First-principles data

We ran LAK on r2SCAN geometries on a Ga atom (bonded to 5 O at 1.88 to 1.98 Å) in amorphous In-Ga-O with In:Ga = 3:1 (pristine, quenched model 3) (remark: such values missed their lab check; a learned potential made the glass) and found that its ⁷¹Ga quadrupolar coupling constant C_Q is 7.4 MHz.
We ran ωB97M-V//PBE0-D3(BJ) on the gas-phase reaction CH2CHCCH → CH2CCCH + H and found that its reaction enthalpy ΔrH at T = 298 K is 417.7 kJ/mol.
We ran ωB97X-D3(BJ) on gaseous Ir(MeCp)2 (name: bis(methylcyclopentadienyl)iridium) and found that its shortest central atom–ligand distance d(Ir–C) is 2.181 Å, its maximum centre-to-ligand Ir–C distance is 2.453 Å and its MeCp-Ir-MeCp angle is 177 degrees.
We ran r2SCAN ΔSCF on r2SCAN+rVV10 geometries on a Ga atom (bonded to 2 C and Cl) of gaseous chlorodimethylgallium (GaMe2Cl) (free gas-phase molecule) (remark: its lab check passed, but lacked some of these elements) and found that its XPS shift ΔEB of Ga 2p3/2 relative to Ga with 3 C neighbours in trimethylgallium vapour is 1.05 eV, its initial-state part of the Ga 2p3/2 shift (relative to Ga bonded to 3 C in gaseous GaMe3) is 0.98 eV and its final-state (screening) part of the Ga 2p3/2 shift (relative to Ga bonded to 3 C in gaseous GaMe3) is 0.07 eV.
We ran HSE06 (relaxed in HSE06) on oxygen vacancy in amorphous InGaZnO4 (averaged over sites) (remark: a learned potential made the glass; not checked against measurements) and found that its Ea,min (single vacancy hop, q = +2) is 0.66 eV.
When the reaction Ru(EtCp)2 → Ru(EtCp)* + EtCp* (Ru(EtCp)2 = bis(ethylcyclopentadienyl)ruthenium) at a full inhibitor layer of pyridine (bound by pyridine → C5H4N* + ½ H2; 4.6 per nm²) on bare Mo(110) (1.54 nm² cell, gas at 10 Pa) is calculated with transition-state theory on r2SCAN+rVV10 (remark: not checked against measurements; from a constrained structure, not a true saddle; with estimated vibrations), the log10 A (s⁻¹), reaction from the adsorbed state, 250 °C is 12.9 and the log10(k/s⁻¹) from the adsorbed state at 250 °C is -53.1.
When gaseous SiH2(vinyl) (name: dihydrido(vinyl)silicon) is calculated with B2GP-PLYP-D3(BJ)//ωB97X-D3(BJ) (remark: not checked against measurements), the vertical ionization energy is 7.77 eV, the adiabatic ionization potential is 7.05 eV, the EA_vert is 0.76 eV, the EA_ad is 1.22 eV and the vertical electron detachment energy of the anion is 1.70 eV.
We ran r2SCAN on r2SCAN+rVV10 geometries on a surface Ru atom (bonded to 9 Ru, and to Cl of the adsorbate; level with the adsorbate-free surface's top heavy atom; one of 7 alike) beside the adsorbed product of the step MoOCl4 → MoOCl3* + Cl* on bare Ru(0001) (coverage 0.99 per nm²) (remark: the product may have lower forms) and found that its ground-state QTAIM charge of Ru is 0.06 e, its Bader charge of Ru with the core hole (hole charge included) is -0.22 e and its range (max − min) of Ru 3d5/2 shifts over like atoms in the initial-state approximation is 0.10 eV.
We ran PBEsol + Landauer transport on the asymmetric 50.1° grain boundary (2 -3 0)/(-2 8 -7) (Σ39) in bcc W (remark: the same calculation in r2SCAN missed its lab check) and found that its AR is 1.52 fΩ m², its mean electron reflection probability for incidence from the (2 -3 0) grain is 57.7 %, its mean electron reflection probability for incidence from the (-2 8 -7) grain is 58.1 % and its Landauer conductance per unit area is 0.3812 ×10¹⁵ S/m².
We ran HSE06 on r2SCAN geometries on an O atom (bonded to 2 In and 2 Ga; 3.17 Å from the defect) at interstitial H (charge +1; as a hydroxyl; nearest metals Ga at 2.4 Å, In at 2.6 Å, In at 2.6 Å, In at 2.9 Å and In at 3.2 Å) in amorphous In-Ga-O with In:Ga = 1:1 (remark: such values missed their lab check; a learned potential made the glass) and found that its ¹⁷O quadrupolar coupling constant C_Q is 3.68 MHz.
When CO2(a) → CO(a) + O(a) on the Rh(111) surface with a preadsorbed oxygen density of 9.9 atoms/nm² (periodic surface cell of 1.01 square nanometres) is calculated with harmonic transition-state theory on RPBE//rev-vdW-DF2 (remark: the layer rearranges into a higher form than its reference, and a lower one may exist; the search may have missed a lower arrangement of the layer; the reactant is unbound in this method, so this means little), the log10 of the rate constant of the forward reaction in s⁻¹ at 200 °C is -19.4, the log10 of the rate constant of the forward reaction in s⁻¹ at 300 °C is -14.1 and the log10 of the rate constant of the forward reaction in s⁻¹ at 400 °C is -10.5.
When a WSe2/MoSe2/WSe2 trilayer with AbA CaC AcA stacking (bottom to top) (stacking notation starts at the bottom, capitals mark anions, common in-plane lattice imposed on the layers) is calculated with LDA (remark: not checked against measurements), the VBM relative to the vacuum level above is -5.148 eV and the conduction-band minimum (CBM) measured from the upper-surface vacuum level is -4.153 eV.